DFT results

(Cs,Y)O$_x$-inserted amorphous SiO$_2$/HfO$_2$ (inserted cations: 75% Cs, 25% Y) by r²SCAN (remark: a learned potential made the glass) → added thickness 3.54 Å, energy per cation from its crystalline oxide -1.32 eV